formula & space group & case & functional & remark & result \\
\hline
(0001) face of wurtzite-structure ZnO after hydroxylation, carrying 5.6 OH bridges per nm² & - & Zn atom (in HOZn; bonded to O, and to 2 O of the surface) of the adsorbed product of the step O-ZnEt* + H2O → O-Zn(OH)* + C2H6 (earlier: ZnEt2 binds at O-H and loses Et as C2H6), adsorption density 0.92 nm⁻² & PBEsol ΔSCF on r2SCAN+rVV10 geometries & not checked against measurements; the slab has an unscreened polarization field; the product may have lower forms & core-level Zn 2p3/2 binding-energy shift (relative to Zn bonded to 2 C in gaseous ZnEt2) -3.38 eV \\
tetragonal (P42/nmc) ZrO2 with In on 12.5% of the cation sites and compensating vacancies on 3.12% of the O sites & - & stress-free, one quasi-random Zr28In4O62 cell & r2SCAN+rVV10 & not checked against measurements & bulk modulus K (VRH) 192 GPa; shear modulus (Voigt–Reuss–Hill average) 69 GPa \\
a free-standing (0001) film of 3 cation layers cut from wurtzite (P63mc) GaN & - & bare, faces named by its polarization as cut & r2SCAN+rVV10 & not checked against measurements; the film left that phase as it relaxed, and what it became depends on the search & slab energy in excess of the bulk crystal divided by the total area of both surfaces 2.133 J/m^2; total energy with respect to the bulk wurtzite structure (space group P63mc) 779.4 meV per cation; vacuum level offset ΔE$_{vac}$ (positive polar face minus negative polar face) 0.00 eV \\
beta-Si3N4 & P63/m & Si on N's site next to interstitial H, charge 0, on the N site with 3 Si at 1.73 to 1.74 Å, atom: Si with 1 H at 1.48 Å and 3 Si at 2.12 to 2.14 Å, part of the defect & PBEsol ΔSCF on r2SCAN geometries & such values missed their lab check; the frozen core may make Si's shifts 10 to 20% too large & Si 2p core-electron binding energy shift (ΔCEBE) relative to the pristine lattice -3.64 eV \\
β-phase Ga$_{2}$O$_{3}$($\bar{2}$01) with an amorphous SiO$_{2}$ overlayer & - & O atom (bonded to 4 Ga at 1.88 to 2.13 Å; 6.1 Å into the β-Ga2O3 from the interface) in a stack & HSE06 & one small model of the interface & ground-state O partial charge from intrinsic atomic orbitals -0.74 e \\
P42/nmc ZrO$_{2}$ containing 6.25 cation% La, 3.12 cation% Ce and compensating vacancies on 1.56% of O sites & - & cell and ions relaxed to zero stress, single Zr$_{29}$La$_{2}$CeO$_{63}$ SQS cell & r2SCAN & the same calculation in r2SCAN+rVV10 missed its lab check & ΔE vs. Pca2_1 0.9 meV per formula unit \\
a-InGaZnO$_{4}$ & - & In atom (neighbours O at 2.09, 2.09, 2.14 and 2.30 Å; H at 1.84 Å; nearest metal Ga at 3.14 Å; 1.84 Å from the defect) at an O vacancy holding one H (charge -1; as H on metal; the missing O was bonded to 1 In, 2 Ga and 1 Zn; nearest metals Ga at 2.0 Å, Zn at 2.0 Å, Ga at 2.2 Å, In at 2.4 Å and Zn at 3.3 Å) & r2SCAN & such values missed their lab check, which had only other elements; a learned potential made the glass; it may ionize in a larger cell; metals trap two of the electrons, and in HSE06 such forms are almost never as stable as charge +1 & C_Q (e²qQ/h) of ¹¹⁵In -166 MHz; electric-field-gradient (EFG) asymmetry η 0.78 \\
amorphous Al$_{2}$O$_{3}$ film surface with an areal OH density of 7.2/nm² & - & reaction O-H* + WOCl4 → O-WOCl3* + HCl, 1.11 nm² supercell, gas pressure 10 Pa & transition-state theory on HSE06-D3(BJ)//r2SCAN+rVV10 & r2SCAN+rVV10 missed its lab check on sticking probabilities; a higher saddle may lie on the way; one patch of a glass that a learned potential made; other bonds change too; the slab has a lower form & lg(k$_{rev}$/s⁻¹), T = 250 °C 7.7; log10 of the reaction probability at 250 °C 0.0 \\
Ti at the Σ3 (112)[1-10] symmetric tilt grain boundary in fcc Rh & - & one solute atom per 0.71 nm² & PBEsol & the same calculation in r2SCAN missed its lab check & min E$_{seg}$ vs. substitutional solute in bulk Rh (E$_{seg}$ < 0: segregation favored) 0.04 eV \\
Ru thermal ALD on Ru(0001) with Ru(acac)2(CO)$_{2}$ as precursor and N$_{2}$O as co-reactant & - & doses: 10 Pa for 2 s then 100 Pa for 10 s, with 5 s purges, acac: acetylacetonate & a mean-field microkinetic model on r2SCAN+rVV10//rev-vdW-DF2 (worse than guessing on published processes) & this model missed its lab check; the model has no sink for the precursor's carbon, so any that stays limits growth; no growth of Ru, with solid C favoured; that may be false, as this functional puts deposition too far uphill; not yet steady & net growth per cycle of ruthenium at a deposition temperature of 100 °C 0.00 atoms/nm² \\
reaction [Fe(H$_{2}$O)$_{6}$]³⁺ + C$_{6}$H$_{5}$O$_{3}$⁻ ⇌ [Fe(C$_{6}$H$_{5}$O$_{3}$)(H$_{2}$O)$_{4}$]²⁺ + 2 H$_{2}$O in aqueous solution & - & ligand, in any protonation state: maltolate & PBE0-D3(BJ)/SMD//B3LYP-D4 with no outer waters & the same calculation in ωB97M-V/SMD missed its lab check; the method's mean absolute error on like measurements is 8.8 log units & log10 of the complex formation constant at 25 °C 30.5 \\
amorphous Ta$_{2}$O$_{5}$ film surface with an areal OH density of 4.7/nm² & - & reaction O-H* + Ru(EtCp)(NC4H4) → O-Ru(EtCp)* + pyrrole (Ru(EtCp)(NC4H4) = (ethylcyclopentadienyl)(pyrrolyl)ruthenium), 1.27 nm² supercell, gas pressure 10 Pa & transition-state theory on rev-vdW-DF2//r2SCAN+rVV10 & this method missed its lab check on sticking probabilities; a lower path may exist; one patch of a glass that a learned potential made; the slab has a lower form & Arrhenius activation energy referenced to the adsorbed state at 250 °C 1.13 eV; log10 k$_{fwd}$ (k$_{fwd}$ in s⁻¹, adsorbed reactant) at 250 °C 2.1; lg(k$_{rev}$/s⁻¹), T = 250 °C 10.0; log10 of the reaction probability at 250 °C -2.1 \\
H-terminated Si(111) (one H per surface Si atom) & - & etch step (*Si)GeHCl2 + HCl(g) → *SiH + GeHCl3(g) (HCl breaking the last Ge-Si back bond), lateral cell size: 1.15 nm² & r2SCAN+rVV10 & not checked against measurements & adsorption energy of the pre-reaction complex (negative if exothermic) -0.25 eV; ΣE(isolated products) − ΣE(isolated reactants) -0.05 eV; adsorbed product complex energy with respect to the isolated reactants -0.31 eV; desorption energy of the gas-phase product 0.26 eV \\
CHCHCHCHC adsorbed on Si-terminated ZrSi2(021) (axes c < a < b) & - & - & r2SCAN+rVV10//rev-vdW-DF2 & the same calculation in rev-vdW-DF2 missed its lab check & formation energy relative to CH$_{4}$(g) and H$_{2}$(g) 6.04 eV \\
ZrCl4 adsorbed on bare bixbyite In2O3(111) & - & coverage 0.56 per nm², intact & RPBE-D3//r2SCAN+rVV10 & not checked against measurements; partly dissociated, with a bond stretched by over 18%; at best metastable, as a reacted form is lower in r2SCAN+rVV10 & adsorption energy E$_{ads}$ (negative = exothermic) -2.32 eV \\
elementary step cyclo[C(O)CHCHCHCHCHCHCH]* + O* -> cyclo[C(O)CCHCHCHCHCHCH]* + OH* on the Cu(111) surface & - & - & rev-vdW-DF2 & this method missed its lab check & activation energy E$_{a}$ (reference: reactants adsorbed separately) 1.12 eV \\
nitrogen-incorporated SiO$_{2}$ on Si(001) & - & Si dangling bond (backed by three Si, a model of the Pb1 centre) near the interface, at a depth of 0.6 Å in the Si from interface 2 & HISS & one site in one model; one charge is only metastable; the same calculation in HSE06 failed its lab check & thermodynamic transition level ε(+1/0) relative to the Si valence band maximum -0.02 eV \\
Ar + Ru system (two neutral atoms in free space) & - & lowest-energy state found, zero impact parameter, as a function of c.m. collision energy & scalar-relativistic LDA & not checked against measurements & closest-approach distance at 1000 eV 0.562 Å; closest-approach distance at 3000 eV 0.3847 Å \\
BaHg & No. 221 & - & PBEsol + Boltzmann transport with electron-phonon scattering & the same calculation in r2SCAN missed its lab check on Hall coefficients for a constant mean free path & weak-field ordinary Hall coefficient at 295 K 0.568 ×10⁻¹⁰ m³/C; phonon-limited Hall mobility μ$_{H}$ at 295 K 2.8 cm²/Vs \\
gas-phase dissociation MoCpH → MoH + Cp & - & - & r2SCAN-D4//ωB97X-D3(BJ) & not checked against measurements; a ground state's spin is unsure & bond strength (BDE, 0 K) 2.77 eV \\
[Fe(C$_{3}$H$_{4}$N$_{2}$)(OH)(H$_{2}$O)$_{4}$]+ in aqueous media & - & octahedral, quintet, ligand bound by 1 ring N, protonated at ring N; ligand, in any protonation state: imidazole & B3LYP-D4/C-PCM with no outer waters & - & length of the bond between Fe and the ring N of the ligand 2.139 Å; Fe–O(hydroxide) bond distance 1.965 Å; distance from Fe to the nearest coordinated water oxygen 2.194 Å; length of the longest iron–water bond 2.393 Å \\
single interstitial Rh atom in a-Ti$_{42}$C$_{17}$N$_{41}$ & - & starting positions at the largest voids, after relaxation, mean over sites & r2SCAN & not checked against measurements; a learned potential made the glass & solution energy with respect to elemental bulk Rh 0.24 eV \\
reaction Al(N(CH3)2)2(CH3O)* → Al(N(CH3)2)2* + CH3O* on Al-terminated Al3Ta(110) & - & - & optB88-vdW//rev-vdW-DF2 & the same calculation in rev-vdW-DF2 missed its lab check & barrier height from the adsorbed reactant to the transition state 0.76 eV; E$_{TS}$ relative to the gas-phase reactant -2.68 eV \\
(Zn, Hf)-codoped w-GaN with Zn on 16.7% and Hf on 16.7% of cation sites & - & (0001) film, 0% biaxial strain, one Ga$_{32}$Zn$_{8}$Hf$_{8}$N$_{48}$ SQS & HSE06 on r2SCAN+rVV10 geometries & this method missed its lab check & calculated band-gap energy (counting any defect levels) 2.54 eV \\